Calculated properties

compound & system & functional & remark & segregation energy at the preferred site with respect to the substitutional position in bulk Cu (negative = exothermic) [eV] \\
\hline
S at the Cu Σ11 (332) symmetric tilt GB with [1$\bar{1}$0] tilt axis (fcc) & 1 solute atom per 1.20 nm² & DFT-r2SCAN & this method missed its lab check & -0.68 \\